Calculated properties

With DFT (PBEsol), we obtain for rutile TiO2 with 4 P for Ti and 1 Ti vacancy in 12 formula units (lowest arrangement found, stress-free, space group C2, the ideal rutile cell's axes a ≤ b) (remark: the same calculation in r2SCAN+rVV10 missed its lab check; the rutile cell is partly reconstructed; undoped rutile TiO2 comes out much too soft) a soft-mode frequency along a of 192 cm-1, a soft-mode frequency along b of 300 cm-1, a soft-mode frequency along c of 170 cm-1, a soft-mode share of the ionic permittivity along a of 0.16, a soft-mode share of the ionic permittivity along b of 0.30 and a soft-mode share of the ionic permittivity along c of 0.12.
Calculations on perovskite SrTiO$_{3}$ with 4 Sr replaced by Ba and 4 Ti by Hf in a supercell of 8 formula units (Cc (No. 9), one stress-free SQS cell, pseudocubic setting with a ≤ b ≤ c) with DFT (PBEsol) (remark: the same calculation in r2SCAN+rVV10 missed its lab check; omits the quantum motion that keeps real SrTiO3 non-polar) yield a soft-mode frequency along a of 65 cm-1, a soft-mode frequency along b of 158 cm-1, a soft-mode frequency along c of 158 cm-1, a soft-mode share of the ionic permittivity along a of 0.16, a soft-mode share of the ionic permittivity along b of 0.11 and a soft-mode share of the ionic permittivity along c of 0.11.
Calculations on anatase TiO2 with 1 Y for Ti and 1 interstitial Li in 16 formula units (lowest arrangement found, stress-free, space group P1, the ideal anatase cell's axes a ≤ b) with r²SCAN+rVV10 (remark: this method missed its lab check; the cell is polar, so this may be a frozen ferroelectric's response) yield a soft-mode frequency along a of 238 cm-1, a soft-mode frequency along b of 230 cm-1, a soft-mode frequency along c of 326 cm-1, a soft-mode share of the ionic permittivity along a of 0.57, a soft-mode share of the ionic permittivity along b of 0.47 and a soft-mode share of the ionic permittivity along c of 0.26.
Calculations on rutile-phase TiO$_{2}$ containing 1 Sc and 1 P in place of Ti atoms per 16 formula units (lowest-energy arrangement found, fully relaxed cell, space group Fmm2, axes of the ideal rutile cell with a ≤ b) with r²SCAN+rVV10 (remark: this method missed its lab check; functionals disagree on whether it's polar; the cell is polar, so this may be a frozen ferroelectric's response; undoped rutile TiO2 comes out much too soft) yield a soft-mode frequency along a of 44 cm-1, a soft-mode frequency along b of 44 cm-1, a soft-mode frequency along c of 37 cm-1, a soft-mode share of the ionic permittivity along a of 0.34, a soft-mode share of the ionic permittivity along b of 0.34 and a soft-mode share of the ionic permittivity along c of 0.71.
Calculations on anatase TiO2 with 3 Ta for Ti and 1 Li for Ti in 16 formula units (lowest arrangement found, stress-free, space group Pmm2, the ideal anatase cell's axes a ≤ b) with DFT-LDA (remark: the same calculation in r2SCAN+rVV10 missed its lab check) yield a soft-mode frequency along a of 52 cm-1, a soft-mode frequency along b of 131 cm-1, a soft-mode frequency along c of 274 cm-1, a soft-mode share of the ionic permittivity along a of 0.16, a soft-mode share of the ionic permittivity along b of 0.27 and a soft-mode share of the ionic permittivity along c of 0.13.
With DFT-LDA, we obtain for rutile TiO2 with 1 In for Ti and 1 interstitial Li in 16 formula units (lowest arrangement found, stress-free, space group P1, the ideal rutile cell's axes a ≤ b) (remark: the same calculation in r2SCAN+rVV10 missed its lab check; the rutile cell can't hold a distortion that may lower it; undoped rutile TiO2 comes out much too soft) a soft-mode frequency along a of 165 cm-1, a soft-mode frequency along b of 67 cm-1, a soft-mode frequency along c of 101 cm-1, a soft-mode share of the ionic permittivity along a of 0.20, a soft-mode share of the ionic permittivity along b of 0.15 and a soft-mode share of the ionic permittivity along c of 0.12.
Calculations on anatase TiO$_{2}$ co-doped with 1 Er and 1 Ta on Ti sites per 16 formula units (lowest-energy configuration found, zero stress, space group P1, axes of the ideal anatase cell with a ≤ b) with DFT-LDA (remark: the same calculation in r2SCAN+rVV10 missed its lab check; the cell is polar, so this may be a frozen ferroelectric's response) yield a soft-mode frequency along a of 108 cm-1, a soft-mode frequency along b of 235 cm-1, a soft-mode frequency along c of 307 cm-1, a soft-mode share of the ionic permittivity along a of 0.11, a soft-mode share of the ionic permittivity along b of 0.53 and a soft-mode share of the ionic permittivity along c of 0.15.
With DFT-LDA, we obtain for a perovskite BaZrO$_{3}$ supercell of 8 formula units with 1 Zr replaced by W and 1 Ba removed (most favorable arrangement found, cell and ions relaxed, space group R3m, referred to pseudo-cubic axes a ≤ b ≤ c) (remark: the same calculation in r2SCAN+rVV10 missed its lab check) a soft-mode frequency along a of 112 cm-1, a soft-mode frequency along b of 112 cm-1, a soft-mode frequency along c of 112 cm-1, a soft-mode share of the ionic permittivity along a of 0.12, a soft-mode share of the ionic permittivity along b of 0.12 and a soft-mode share of the ionic permittivity along c of 0.12.